Calculated properties

AlPtSc (Imma) / DFT-r2SCAN / B0 150 GPa
Ag2Sr2O5 (P4_2/m) / DFT-r2SCAN / B0 84 GPa
AlNi4Gd (Cmmm) / DFT-r2SCAN / B0 149 GPa
PaLiO3 (I4_1/amd) / r2SCAN+rVV10 / B0 159 GPa
Dy2Ru2GaSi3 (P21/m) / DFT-r2SCAN / B0 133 GPa
Sc6Cu6Be14Zn3 (R-3m) / DFT-r2SCAN / B0 112 GPa
Sn6HgCa21Te28 (R-3) / DFT-r2SCAN / B0 41 GPa
ordered W0.5Mo0.5CoB (Pmn2_1) / DFT-r2SCAN / B0 343 GPa
La3BaSbTe3 (R3m) / r2SCAN+rVV10 / B0 51 GPa
CaO2 (C2/c) / DFT-r2SCAN / B0 103 GPa
BeSiAs2 (Pmc2_1) / r2SCAN+rVV10 / B0 86 GPa
rock-salt TiN (Fm-3m) / DFT-PBEsol / B0 302 GPa [observed: bulk modulus = 325 GPa (cubic)]